a pair of neutral Cd and Sn atoms in vacuum (lowest state identified, negative values mean the tin end is negative) was studied in scalar-relativistic r²SCAN, where its dipole moment μ at an interatomic distance of 0.35 Å equals -0.91 D, its dipole moment μ at an interatomic distance of 0.4 Å equals -1.02 D, its dipole moment μ at an interatomic distance of 0.45 Å equals -1.19 D, its dipole moment μ at an interatomic distance of 0.5 Å equals -1.54 D, its dipole moment μ at an interatomic distance of 0.6 Å equals 0.60 D and its dipole moment μ at an interatomic distance of 0.7 Å equals 0.56 D. Within r²SCAN+rVV10//rev-vdW-DF2, chlorine-assisted abstraction Si2H6* + Cl* → SiH3SiH2* + HCl* on Mo(110) precovered with 8.9 Cl per nm² (in-plane cell area 1.12 nm²) (remark: not checked against measurements; an adsorbed state may be short-lived) is found to have a ΔrE for separately adsorbed species of 0.90 eV. Within transition-state theory on rev-vdW-DF2//r²SCAN+rVV10, the reaction [C4H9O3P]H* + Hf(MeCp)2Me(OMe) → [C4H9O3P]Hf(MeCp)2(OMe)* + CH4 (Hf(MeCp)2Me(OMe) = methoxo(methyl)bis(methylcyclopentadienyl)hafnium) at a full inhibitor layer of butylphosphonic acid (bound by BuPO3H2 → PC4H10O3* + ½ H2; 5.4 per nm²) on pristine Cu(111) (lateral cell area 1.48 nm², under 10 Pa of gas) (remark: not checked against measurements; from a constrained structure, not a true saddle; the final products' energy is unknown; with estimated vibrations) is found to have a common logarithm of the net per-site reaction rate in s⁻¹ at 150 °C, competition from other reactions ignored of -57.3, a common logarithm of the net per-site reaction rate in s⁻¹ at 250 °C, competition from other reactions ignored of -46.8 and a common logarithm of the net per-site reaction rate in s⁻¹ at 350 °C, competition from other reactions ignored of -39.6. Within r²SCAN with spin–orbit coupling + a Boltzmann size-effect model, ZrNi2Si2 (space group I4/mmm) (orientation-averaged, single crystal, diffuse surface scattering (p = 0)) (remark: not checked against measurements; its bulk resistivity comes from a calculation that missed its lab check) is found to have a resistivity of a 5 nm wide square wire at 295 K of 33.9 μΩ-cm, a resistivity of a 10 nm wide square wire at 295 K of 23.6 μΩ-cm, a resistivity of a 20 nm wide square wire at 295 K of 18.3 μΩ-cm and a resistivity of a 50 nm wide square wire at 295 K of 15.3 μΩ-cm. monoclinic (P21/c) Hf0.5Zr0.5O2 with Zn on 3.12% of the cation sites and compensating vacancies on 1.56% of the O sites (stress-free, one quasi-random Zr16Hf15ZnO63 cell) was studied in GGA-PBEsol, where its average clamped static dielectric constant equals 19.3, its lowest principal static κ at fixed strain equals 16.1, its intermediate principal static dielectric constant at constant strain equals 20.1 and its highest principal component of the static clamped-strain permittivity equals 21.7. A Zn atom (neighbours O at 1.90, 1.91, 2.04 and 2.06 Å; nearest metal Zn at 2.65 Å; 3.97 Å from the defect) at an O vacancy holding one H (charge 0; as H on metal; the missing O was bonded to 2 Ga and 2 Zn; nearest metals Ga at 1.8 Å, Zn at 2.6 Å, Zn at 2.8 Å, Zn at 3.3 Å and Ga at 3.4 Å) in amorphous oxide of Ga and Zn in the atomic ratio 1:2 was studied in r²SCAN (remark: a learned potential made the glass; this form is never the stable one in HSE06), where its s-projected atomic spin population (PAW sphere) equals 0.001 electrons, its p-orbital spin population in the atom's PAW sphere equals 0.001 electrons and its nd↑ − nd↓ in the atom's PAW sphere equals 0.002 electrons. Within r²SCAN, a Ga atom (bonded to 4 O; 3.74 Å from the defect) at interstitial H (charge +1; as a hydroxyl; nearest metals Ga at 2.4 Å, Ga at 2.5 Å, Ga at 2.7 Å, Ga at 3.1 Å and Ga at 3.3 Å) in non-crystalline Ga2O3 (remark: such values missed their lab check; a learned potential made the glass; includes a lasting rearrangement of the glass; the sign means little, as η is near 1) is found to have a NQCC C_Q for Ga-71 of 20.4 MHz and a ηQ of 0.92. One impact of a neutral 4 eV Xe atom on pristine Pt(111) (projectile launched 45° from the normal, aimed to miss one top-layer platinum atom by 1.72 Å and another by 1.99 Å, 0 K substrate, depths taken from the highest host atom, negative above it) was studied in r²SCAN molecular dynamics (remark: one trajectory, not a mean), where its E_kin,slab(t = 172.7 fs) equals 0.63 eV, its E_kin,slab(t = 244.7 fs) equals 0.43 eV, its E_kin,slab(t = 304.7 fs) equals 0.55 eV, its E_kin,slab(t = 364.7 fs) equals 0.67 eV, its E_kin,slab(t = 424.7 fs) equals 0.51 eV and its E_kin,slab(t = 466.7 fs) equals 0.41 eV. Interstitial H next to interstitial O in 4H-SiC (space group P63mc) (4H polytype, charge +1, Cs symmetry, local vibrational mode: the 7th highest of 7, in a phonon gap) was studied in r²SCAN, where its KE(defect O)/KE(mode) equals 0.22, its fraction of the mode's kinetic energy on a C atom 1.09 Å from the defect's H atom equals 0.15, its mode kinetic energy fraction on the larger contributor of 2 nearby Si atoms equals 0.11, its squared amplitude of the normalized mass-weighted eigenvector on a nearby Si atom (smaller value of 2 such atoms) equals 0.11, its fraction of the mode's kinetic energy on a Si atom 1.75 Å from the defect's O atom equals 0.07 and its fraction of the mode's kinetic energy on a Si atom 1.74 Å from the defect's O atom equals 0.03. Within B2GP-PLYP-D3(BJ)//ωB97X-D3(BJ), gaseous PtF5 (name: platinum pentafluoride) (remark: not checked against measurements; spin-contaminated) is found to have an IP_vert of 13.14 eV. an adlayer of PF3 on Si-terminated NiSi2(111) (1.15 nm² cell) was studied in r²SCAN+rVV10//rev-vdW-DF2 (remark: not checked against measurements; at best metastable in rev-vdW-DF2), where its integral adsorption energy per adsorbate at 0.9 nm⁻² (negative if bound) equals -0.24 eV. The V_Al–H complex in RuAl (space group Pm-3m) (H adjacent to 1 Ru and 1 Al, one Ru_Al antisite formed by Ru vacating its own site, E_f(vacancy) included, reference states: H2 gas for H, the pure element for removed Al) was studied in r²SCAN (remark: not checked against measurements), where its energy of solution ΔE_sol (ZPE not included) equals 3.66 eV and its solution energy E_sol including zero-point energy equals 3.71 eV. SiH2(NHtBu)2 adsorbed on Ru(0001), with a full layer of H in fcc hollows (coverage 0.63 per nm², reacted: SiC8H23N2 (with H from the surface, on Ru)) was studied in r²SCAN+rVV10 (remark: not checked against measurements; other products may be lower), where its reactive adsorption energy E_ads vs. gas-phase adsorbate (more negative = stronger binding) equals -1.21 eV. the surface reaction AlH3I* + Cu* → AlH2I* + CuH* on the Al-terminated (001) surface of θ-CuAl2 was studied in harmonic transition-state theory on r²SCAN+rVV10//rev-vdW-DF2 (remark: the same calculation in rev-vdW-DF2 missed its lab check on barriers; the surface itself rearranges), where its 200 °C forward rate constant per site at unit coverages, log10(k/s⁻¹) equals 8.8, its 300 °C forward rate constant per site at unit coverages, log10(k/s⁻¹) equals 9.6 and its 400 °C forward rate constant per site at unit coverages, log10(k/s⁻¹) equals 10.2. Within HSE06 (relaxed in HSE06), one N atom replacing one O atom in amorphous In-Ga-Zn oxide (In:Ga:Zn atomic ratio 2:3:1) (at the oxygen site bound to gallium at 1.85 and 2.02 Å and to indium at 2.09 Å before defect formation) (remark: a learned potential made the glass; not checked against measurements, and a related check on crystals missed; one site in one model; includes a lasting rearrangement of the glass) is found to have a reaction energy for filling the oxygen vacancy with ½N2 (charge state 0 → -1, Fermi level at the CBM, negative if favorable) of 0.94 eV and a reaction energy for filling the oxygen vacancy with ½N2 (charge state +2 → -1, Fermi level at the CBM, negative if favorable) of 1.19 eV. Within DD-PBE0 on HSE06 geometries, a complex of hydrogen at an interstitial site and a nitrogen-site vacancy (H_i–V_N) in h-BN (space group P63/mmc) (at the measured lattice, charge +1, spin 1/2, about Cs symmetry, nucleus: H with 1 B at 1.22 Å, part of the defect, 2.07 Å from the atom with the most spin) (remark: this charge is never the stable one) is found to have a ¹H isotropic hyperfine coupling constant of 162 MHz, a T(¹H) (A∥ = A_iso + 2T) of 13.5 MHz and a Voronoi atomic spin population ρ of 0.128 electrons. Within transition-state theory on ωB97M-V//r²SCAN+rVV10, a full inhibitor layer of imidazole (bound by imidazole → imidazole*) on amorphous Al2O3 film surface with an areal OH density of 7.2/nm² (in-plane cell area 1.11 nm², areal density of 1.8 molecules/nm²) (remark: r2SCAN+rVV10 missed its lab check on layers' densities and losses; one more molecule would fit; one patch of a glass that a learned potential made; the slab has a lower form) is found to have a log10 k_des (k_des in s⁻¹) for desorption of the intact molecule at 150 °C of 4.5, a log10 k_des (k_des in s⁻¹) for desorption of the intact molecule at 250 °C of 7.0, a log10 k_des (k_des in s⁻¹) for desorption of the intact molecule at 350 °C of 8.6 and a log10 k_des (k_des in s⁻¹) for desorption of the intact molecule at 450 °C of 9.8. Within rev-vdW-DF2//r²SCAN+rVV10, the etch step (*O)3SiF + SF4(g) → (*O)2SiF2 + *OSF3 (SF4 breaking the Si-O back bond) on a-SiO2 with 4.1 surface OH sites per nm² (1.45 nm² slab cell, reaction at the Si with starting bonds of 1.58 Å to F and 1.60, 1.61 and 1.63 Å to O, of which the 1.60 Å one is cleaved) (remark: not checked against measurements; one patch of a glass that a learned potential made; one site of one small amorphous model; the reference surface relaxed to a lower form; the surface is metastable, as it has a lower form) is found to have a reactant adsorption energy (negative if bound) of -0.49 eV and an E_rxn (product minus isolated reactants) of 0.26 eV. Within HSE06+D3(BJ)//r²SCAN+rVV10, a single Ru adatom on uncoated AlN(10-10) (without surface reaction) (remark: the same calculation in r2SCAN+rVV10 missed its lab check) is found to have an E_bind vs. free atom (> 0 if bound) of 2.96 eV. Within rev-vdW-DF2, H2 adsorbed on Ir(111) with an C precoverage of 3.9 nm⁻² (in-plane cell area 1.03 nm²) (remark: an adsorbed state may be short-lived; only a state on top of the layer, and a chemisorbed one may have been missed) is found to have a q_Bader(ads) of -0.01 e, a ΔWF on adsorption of 0.00 eV and an ω_max of the adsorbate (harmonic) of 4288 cm⁻¹. Within r²SCAN+rVV10, one Ir atom on free-standing single-layer trigonal-prismatic (1H) MoS2 with one top-face S vacancy, at 4% biaxial tensile strain (relaxed adsorption geometry, approach from above) is found to have a net Bader charge of Ir of -0.39 e, a Hirshfeld magnetic moment of Ir of 0.58 μB, a total spin moment M_tot of 1 μB and a shortest Ir-Mo distance of 2.50 Å. CHCHCHCCH* decomposition to CHCHCH* + CHC* on an Si-terminated IrSi(011) slab with axes labelled so that b < a < c was studied in harmonic transition-state theory on r²SCAN+rVV10//rev-vdW-DF2 (remark: the same calculation in rev-vdW-DF2 missed its lab check on barriers), where its log10 kf(200 °C) in s⁻¹ equals -0.3, its log10 kf(300 °C) in s⁻¹ equals 2.1, its log10 kf(400 °C) in s⁻¹ equals 3.9 and its log10 of the reverse rate constant in s⁻¹ at 300 °C, per site at unit coverages equals 2.5. The band of the N-H stretch of hydrogen-bonded NH bonded to two Si (mixed with the antisymmetric C-H stretch of CH2 bonded to C and Si; the lower in wavenumber of 2 such; 2 modes per cell) at the reacting site after the step N-H* + Si(nPr)Cl3 → N-Si(nPr)Cl2* + HCl on β-Si3N4(0001) with 6.0 NH2 and 6.0 NH per nm² (1.5 nm² cell) was studied in r²SCAN+rVV10 (remark: not checked against measurements; the product may have lower forms), where its IR intensity per cell with the field normal to the surface equals 110 km/mol. Within r²SCAN, Ru on Hf's site in monoclinic HfO2 (space group P21/c) (net spin 1 μB at charge -1 and 0 μB at charge -2) (remark: the host also self-traps holes; such barriers missed their lab check, and real ones can be far lower) is found to have a Marcus barrier height for hole trapping at the defect with charge -2 of 1.86 eV.